DFT results

formula, system, method, ⁶⁷Zn electric quadrupole coupling e²qQ/h [MHz], spin density integrated over the atom's Voronoi cell [electrons]
wurtzite ZnO, "complex formed by a F dopant on an O site and a N dopant on an O site, charge +1, spin 1/2, about Cs symmetry, nucleus: Zn with 1 N at 1.91 Å and 2 O at 1.92 Å, 1.91 Å from the atom with the most spin", PBEsol on HSE06 geometries, 43.2, 0.024